First-principles data

Formula & Symmetry & Theory & Remark & Result & observed \\
\hline
potassium lead chloride (KPb₂Cl₅) & P2₁/c & r²SCANh & it relaxed far from the starting structure; without LO-TO splitting & ω_max(Γ) 217 cm^-1 & - \\
D022 NbAl₃ & - & GGA-PBEsol & - & cell length a 3.825 Å & a = 3.845, c = 8.601 Å (D0_22) \\